{"compound": "tetragonal Ca2Zn3InAl4", "space_group": "P-4m2", "method": "r2SCAN", "DOS at the Fermi level [per eV per atom]": 0.28}
{"compound": "BaMgZnBi2", "space_group": "P3m1", "method": "r²SCAN+rVV10", "DOS at the Fermi level [per eV per atom]": 0.005}
{"compound": "hexagonal Y3Mg3IrCuAg", "space_group": "P-6", "method": "r2SCAN", "DOS at the Fermi level [per eV per atom]": 0.90}
{"compound": "trigonal La2Mg12In7", "space_group": "P-3", "method": "r2SCAN", "DOS at the Fermi level [per eV per atom]": 0.40}
{"compound": "orthorhombic La3Ga8", "space_group": "Immm", "method": "r2SCAN", "DOS at the Fermi level [per eV per atom]": 0.27}
{"compound": "orthorhombic PtAg2Au5", "space_group": "Pbam", "method": "r2SCAN", "DOS at the Fermi level [per eV per atom]": 0.28}
{"compound": "tetragonal Sc2ZrSn", "space_group": "P4/mmm", "method": "r2SCAN", "DOS at the Fermi level [per eV per atom]": 0.85}
{"compound": "tetragonal Mg5Hf3", "space_group": "P4/mmm", "method": "r2SCAN", "DOS at the Fermi level [per eV per atom]": 0.65}
{"compound": "tetragonal Zr3Si", "space_group": "P42/n", "method": "r2SCAN", "DOS at the Fermi level [per eV per atom]": 1.02}
{"compound": "Au4In3Sb3", "space_group": "P3m1", "method": "r2SCAN", "DOS at the Fermi level [per eV per atom]": 0.33}
{"compound": "tetragonal Y2Ni4Ga3Si", "space_group": "P-4m2", "method": "r2SCAN", "DOS at the Fermi level [per eV per atom]": 0.51}
{"compound": "monoclinic CuAg3", "space_group": "C2/m", "method": "r2SCAN", "DOS at the Fermi level [per eV per atom]": 0.27}